Formula & Symmetry & Case & Method & Maximum n-type thermoelectric figure of merit at 900 K (κ$_{L}$ scaled from 300 K) \\
\hline
chalcopyrite BeSiSb$_{2}$ & I$\bar{4}$2d & - & derived from AMSET without the carriers' screening of phonons (r2SCAN's bands fitted to HSE06's, with spin-orbit coupling), and from the phonons' Boltzmann equation (r2SCAN+rVV10) & 0.304 \\
IrLaO$_{3}$ & Pnma & - & derived from AMSET without the carriers' screening of phonons (r2SCAN's bands fitted to HSE06's, with spin-orbit coupling), and from the phonons' Boltzmann equation (r2SCAN) & 0.36 \\
MgCaS$_{2}$ & R$\bar{3}$m & - & derived from AMSET without the carriers' screening of phonons (r2SCAN's bands fitted to HSE06's, with spin-orbit coupling), and from the phonons' Boltzmann equation (r2SCAN) & 0.283 \\
PdZnF$_{6}$ & R$\bar{3}$ & - & derived from AMSET without the carriers' screening of phonons (r2SCAN's bands fitted to HSE06's, with spin-orbit coupling), and from the phonons' Boltzmann equation (r2SCAN+rVV10) & 0.079 \\
GaInZnO$_{4}$ & R3m & - & derived from AMSET without the carriers' screening of phonons (r2SCAN's bands fitted to HSE06's, with spin-orbit coupling), and from the phonons' Boltzmann equation (r2SCAN) & 0.0364 \\
rhombohedral MoLu$_{6}$O$_{12}$ & - & temperature: 300 & derived from AMSET without the carriers' screening of phonons (r2SCAN's bands fitted to HSE06's, with spin-orbit coupling), and from the phonons' Boltzmann equation (r2SCAN) & 0.0264 \\
BaTe$_{3}$O$_{7}$ & P2$_{1}$/c & - & derived from AMSET without the carriers' screening of phonons (r2SCAN's bands fitted to HSE06's, with spin-orbit coupling), and from the phonons' Boltzmann equation (r2SCAN) & 0.148 \\
InSiS3 & P-31m & - & derived from AMSET without the carriers' screening of phonons (r2SCAN's bands fitted to HSE06's, with spin-orbit coupling), and from the phonons' Boltzmann equation (r2SCAN+rVV10) & 0.1896 \\
HgSiN$_{2}$ & Pna2$_{1}$ & - & derived from AMSET without the carriers' screening of phonons (r2SCAN's bands fitted to HSE06's, with spin-orbit coupling), and from the phonons' Boltzmann equation (r2SCAN) & 0.195 \\
ScVO$_{8}$Te$_{2}$ & P2$_{1}$/c & - & derived from AMSET without the carriers' screening of phonons (r2SCAN's bands fitted to HSE06's, with spin-orbit coupling), and from the phonons' Boltzmann equation (r2SCAN) & 0.017 \\
ordered Mg$_{0.5}$Zn$_{0.5}$Se$_{0.5}$S$_{0.5}$ & P3m1 & - & derived from AMSET without the carriers' screening of phonons (r2SCAN's bands fitted to HSE06's, with spin-orbit coupling), and from the phonons' Boltzmann equation (r2SCAN+rVV10) & 0.076 \\
Al$_{2}$ZnGeN$_{4}$ & Pmn2$_{1}$ & temperature: 900, bands: hse06, carriers: electrons, doping: 19 & derived from AMSET without the carriers' screening of phonons (r2SCAN's bands fitted to HSE06's, with spin-orbit coupling), and from the phonons' Boltzmann equation (r2SCAN) & 0.0168 \\
ULa$_{6}$O$_{12}$ & R$\bar{3}$ & - & derived from AMSET without the carriers' screening of phonons (r2SCAN's bands fitted to HSE06's, with spin-orbit coupling), and from the phonons' Boltzmann equation (r2SCAN) & 0.0006 \\
Mg5Se4S & Cmc21 & temperature: 900, bands: hse06, carriers: electrons, doping: 19 & derived from AMSET without the carriers' screening of phonons (r2SCAN's bands fitted to HSE06's, with spin-orbit coupling), and from the phonons' Boltzmann equation (r2SCAN) & 0.098 \\
V$_{2}$ZnO$_{6}$ & Pbcn & - & derived from AMSET without the carriers' screening of phonons (r2SCAN's bands fitted to HSE06's, with spin-orbit coupling), and from the phonons' Boltzmann equation (r2SCAN) & 0.076 \\
CdZnSeS & R3m & - & derived from AMSET without the carriers' screening of phonons (r2SCAN's bands fitted to HSE06's, with spin-orbit coupling), and from the phonons' Boltzmann equation (r2SCAN) & 0.241 \\